DFT results

the reaction CH3C(CH2)CH2* → CH3C(CH)CH2* + H* on Al-terminated RuAl(100)
functional: RPBE//rev-vdW-DF2
remark: not checked against measurements
energy change of the surface reaction, each species adsorbed on its own: 0.66 eV

Ru(0001) with 8.9 F per nm² on its terrace, etch step *RuF3 + *F → RuF4(g) (the Ru is an adatom, and takes F from the terrace), 1.01 nm² cell
functional: RPBE//r2SCAN+rVV10
remark: not checked against measurements; the path was followed in a higher electronic state
energy of reaction to the adsorbed products, desorption energy not included: -0.41 eV

bare C54-TiSi2(001), reaction HfCl4 → HfCl3* + Cl* at a full inhibitor layer of acetylacetone (enol) (bound by Hacac → C5H7O2* + H*; 2.6 per nm²), 1.57 nm² cell
functional: rev-vdW-DF2//r2SCAN+rVV10
remark: not checked against measurements; other bonds change too; the inhibitors move aside, over an unknown barrier; the slab has a lower form
ΔE, separated reactants → adsorbed products: 0.22 eV

surface step CH3CC* + O* → CH2CC* + OH* on the (110) face of molybdenum
functional: rev-vdW-DF2
remark: not checked against measurements
energy change of the surface reaction, each species adsorbed on its own: 1.27 eV

elementary step CCN* → C2* + N* at the Al/Ir-terminated (110) surface of IrAl
functional: rev-vdW-DF2
remark: not checked against measurements
energy change of the surface reaction, each species adsorbed on its own: -0.16 eV

amorphous SiO2 film surface with an areal OH density of 4.1/nm², reaction OctSH → C8H17S* + H* (by S-H scission, opening one of the surface's Si-O bonds; OctSH = 1-octanethiol), simulation cell cross-section 2.90 nm²
functional: ωB97M-V//r2SCAN+rVV10
remark: not checked against measurements; one patch of a glass that a learned potential made; the slab has a lower form
reaction energy to the adsorbed products relative to the separated reactants (annealed surface): -0.37 eV

reaction ring-C6* → chain-C6* on Al-terminated γ-TiAl(110), chain-C6: a chain of bare carbon atoms, ring-C6: a ring of bare carbon atoms
functional: optB88-vdW//rev-vdW-DF2
remark: not checked against measurements; the surface itself rearranges
energy change of the surface reaction, each species adsorbed on its own: -1.85 eV

glassy Al2SiO5, reaction Si-O + H2O → Si-OH + H-O of one molecule with one Si-O bond, at one 1.61 Å bond between the attacked Si (bonded to 4 O) and the leaving O (bonded to 1 Si and 1 Al, bond angle 122°), selected for its low transition state
functional: r2SCAN+rVV10
remark: this method missed its lab check on reaction energies; a learned potential made the glass; other bonds change too; the search is unsure in glasses with a metal; the attacked bond doesn't fully break
ΔrE relative to the infinitely separated molecule and glass, negative if exoergic: -0.56 eV

Si32C16O48H32 model of organosilicate glass (SiCOH) in which one bridge in four is CH2, reaction Si-O + HCl → Si-Cl + H-O of one molecule with one Si-O bond, attack on Si bonded to 4 O, cleaving one typical 1.62 Å bond to O that bridges 2 Si at 144°
functional: r2SCAN+rVV10
remark: this method missed its lab check on reaction energies; the glass is a bond-switching model; the attacked bond doesn't fully break
ΔrE relative to the infinitely separated molecule and glass, negative if exoergic: 0.78 eV

Si32P4O74 supercell representing PSG with Si/P = 8, reaction P=O + HF → P(F)-OH of one molecule with one P=O bond, for one 1.45 Å bond taken as typical, with the attacked P fourfold coordinated by O at 1.45, 1.55, 1.55 and 1.59 Å and the doubly bonded O 1-fold coordinated by P
functional: rev-vdW-DF2 on r2SCAN+rVV10 geometries
remark: the same calculation in r2SCAN+rVV10 missed its lab check on reaction energies; the glass is a bond-switching model
ΔrE relative to the infinitely separated molecule and glass, negative if exoergic: 0.14 eV

the reaction HCN* → CH* + N* on Ni(111)
functional: optB88-vdW//rev-vdW-DF2
remark: not checked against measurements
energy change of the surface reaction, each species adsorbed on its own: 0.04 eV

the reaction CH2CO* → CH2* + CO* on Si-terminated CoSi2(111)
functional: RPBE//rev-vdW-DF2
remark: not checked against measurements
energy change of the surface reaction, each species adsorbed on its own: -0.30 eV

bare TiN(100), reaction iPrOH → OiPr* + H* (by O-H scission, with the H going to the surface's N; iPrOH = isopropanol), 1.16 nm² cell
functional: RPBE//r2SCAN+rVV10
remark: not checked against measurements; its electronic state is in doubt
ΔE, separated reactants → adsorbed products: 0.15 eV

elementary step cyclo[CH(O)CHCHCHCH]* + O* -> cyclo[CCHCH(O)CHCH]* + OH* on the W(110) surface
functional: rev-vdW-DF2
remark: not checked against measurements
energy change of the surface reaction, each species adsorbed on its own: 1.10 eV

clean (111) surface of copper, reaction [C5H7O2]* + Zr(NMe2)4 → NMe2* + [C5H7O2]Zr(NMe2)3* (Zr(NMe2)4 = tetrakis(dimethylamido)zirconium) at a full inhibitor layer of acetylacetone (enol) (bound by Hacac → C5H7O2* + ½ H2; 2.7 per nm²), less one molecule per cell,, simulation cell cross-section 1.48 nm²
functional: r2SCAN+rVV10
remark: not checked against measurements; a product has no bond to the surface, and might desorb
ΔE, separated reactants → adsorbed products: -1.93 eV

reaction Ir(EtCp)(chd)* → Ir(EtCp)* + chd* on Ir(211), chd: 1,3-cyclohexadiene
functional: optB88-vdW//rev-vdW-DF2
remark: this method puts whole depositions too far uphill
energy change of the surface reaction, each species adsorbed on its own: -1.55 eV

scission of CH3C(CH2)OH* into CH3C(CH)OH* and H* on Si-terminated MnP-type RhSi(011) (cell axes ordered b < a < c)
functional: rev-vdW-DF2
remark: not checked against measurements
energy change of the surface reaction, each species adsorbed on its own: 0.03 eV

elementary step CH3CH* → CH3C* + H* at the Al/Rh-terminated (110) surface of RhAl
functional: optB88-vdW//rev-vdW-DF2
remark: not checked against measurements
energy change of the surface reaction, each species adsorbed on its own: -0.09 eV

a-SiC:H (42 at.% H, Si40C44H60), reaction Si-C + H2O → Si-OH + H-C of one molecule with one Si-C bond, one 1.9 Å bond, chosen for its low-lying saddle point, between the attacked Si (bonded to 4 C) and the leaving C (bonded to 4 Si, at 86°, 121° and 122° to the bond)
functional: PBE0-D3(BJ) on r2SCAN+rVV10 geometries
remark: the same calculation in r2SCAN+rVV10 missed its lab check on reaction energies; the glass is a bond-switching model
ΔrE relative to the infinitely separated molecule and glass, negative if exoergic: 0.79 eV

PH* dissociation to H* and P* on the Rh(211) surface
functional: r2SCAN+rVV10//rev-vdW-DF2
remark: not checked against measurements; the slab's lower magnetic state isn't used
energy change of the surface reaction, each species adsorbed on its own: -0.54 eV

the reaction Co(C2H5)Cl* → CoCl* + C2H5* on Al/Co-terminated CoAl(110)
functional: RPBE//rev-vdW-DF2
remark: this method puts whole depositions too far uphill; the program warned about an electronic state
energy change of the surface reaction, each species adsorbed on its own: -0.31 eV

reaction Mo((CH3)3CN)(N(CH3)2)* → Mo(N(CH3)2)* + (CH3)3CN* on Si-terminated Mo5Si3(110)
functional: optB88-vdW//rev-vdW-DF2
remark: this method puts whole depositions too far uphill; a ligand is bound by another atom than usual
energy change of the surface reaction, each species adsorbed on its own: -0.06 eV

MoO(NH2)* → MoO(NH)* + H* on the Mo/N-terminated β-Mo2N(001) surface
functional: rev-vdW-DF2
remark: this method puts whole depositions too far uphill
energy change of the surface reaction, each species adsorbed on its own: -0.01 eV

amorphous HfO2 film surface with an areal OH density of 6.7/nm², reaction HfCl4 → HfCl3* + Cl* at a full inhibitor layer of trimethoxy(propyl)silane (bound by Si(nPr)(OMe)3 + H* → SiC5H13O2* + CH4O; 2.5 per nm²), less one molecule per cell,, simulation cell cross-section 1.19 nm²
functional: r2SCAN+rVV10
remark: not checked against measurements; one patch of a glass that a learned potential made
ΔE, separated reactants → adsorbed products: -1.26 eV

Langmuir–Hinshelwood step NH2* + O* → NH* + OH* on the Ni-terminated (100) face of δ-Ni2Si (lattice parameters b < a < c)
functional: RPBE//rev-vdW-DF2
remark: not checked against measurements
energy change of the surface reaction, each species adsorbed on its own: 0.52 eV

the reaction CH3NCH* → CH3N* + CH* on Si-terminated ZrSi2(021) (axes c < a < b)
functional: r2SCAN+rVV10//rev-vdW-DF2
remark: not checked against measurements
energy change of the surface reaction, each species adsorbed on its own: -1.12 eV

surface reaction MoOCl2(a) → MoCl2(a) + O(a) on the Si termination of hexagonal MoSi2(10-11)
functional: optB88-vdW//rev-vdW-DF2
remark: this method puts whole depositions too far uphill; a bond is so stretched that an adsorbate may be little more than its pieces
energy change of the surface reaction, each species adsorbed on its own: 0.33 eV

otherwise H-terminated 4H-SiC(0001), reaction CH3* + H* → CH4(g) (recombinative desorption) at two neighbouring top atoms (Si-CH3 and Si-H), slab area 0.98 nm² per cell
functional: r2SCAN+rVV10
remark: not checked against measurements
energy of reaction including desorption of the gaseous product: 3.02 eV
reaction energy (to the adsorbed products, before desorption): 3.32 eV

conversion of adsorbed ScBr3 and adsorbed AlCl2 into adsorbed AlBrCl2 and adsorbed ScBr2 on Al/Sc-terminated Al3Sc(111)
functional: r2SCAN+rVV10//rev-vdW-DF2
remark: this method puts whole depositions too far uphill
energy change of the surface reaction, each species adsorbed on its own: 0.90 eV

the reaction Ti(N(CH3)2)2(C2H4)Cl* → Ti(N(CH3)2)2Cl* + C2H4* on Al-terminated Al3Ti(110)
functional: RPBE//rev-vdW-DF2
remark: this method puts whole depositions too far uphill
energy change of the surface reaction, each species adsorbed on its own: -0.33 eV

hydrogen-terminated Si(001)-2×1 surface, in-plane strain +3.0% (positive = tensile), reaction H* + H* → H2(g) (recombinative desorption) at neighbouring atoms of two dimers in one row (Si-H and Si-H), periodic surface cell, 2.51 nm²
functional: RPBE//r2SCAN+rVV10
remark: not checked against measurements
overall reaction energy, products separated: 2.05 eV
E_rxn, adsorbed final state, no desorption: 2.09 eV
desorption energy of the gaseous product: -0.04 eV

amorphous MoO3 with 4.1 OH per nm² (a model of molybdenum's native oxide), reaction Mo(CO)6 → Mo(CO)5* + CO, 1.46 nm² cell
functional: HSE06-D3(BJ)//r2SCAN+rVV10
remark: not checked against measurements; one patch of a glass that a learned potential made
reaction energy between isolated reactants and isolated products: 0.46 eV